DFT-LDA gives Ge2Cr2O5 [P-3m1] a calculated energy gap of 0.0 eV.